First-principles data

1. Al3PAs2 [P3m1, #156]: r²SCAN harmonic average of the effective mass of holes over crystal directions 0.304 mₑ